Computed values

- second intermediate in the aqueous cleavage of the Si-C bond of SiF3-CF3 (a cluster model of a low-k film, as made or after a plasma) by F⁻, 3 further explicit waters, etchant at 1 mol/L, associative path; at this point: adduct: B3LYP-D4/C-PCM Si-C distance (bond to the leaving group) 2.002 Å, Si-O distance (new bond) 1.914 Å, angle between the new bond and the bond to the leaving group 86 degrees
- gas-phase SiF₂(CH₃)(N(CH₃)₂) + HF ⟶ SiF₃N(CH₃)₂ + CH₄: ωB97X-D3(BJ) Si-C distance (reacting bond in the first reactant) 1.84 Å, Si-C Mayer bond order (reacting bond in the first reactant) 1.15, Hirshfeld charge on the Si in the first reactant 0.52 e, H-F distance (reacting bond in the second reactant) 0.93 Å, H-F Mayer bond order (reacting bond in the second reactant) 0.97